{"formula": "MgCaN12", "sg": "No. 22", "xc": "PET-OMAD-S (machine-learned potential)", "formation energy per atom [eV per atom]": -0.15}
{"formula": "PuNa2Cl6", "sg": "No. 12", "xc": "PET-OMat-S (machine-learned potential)", "formation energy per atom [eV per atom]": -1.97}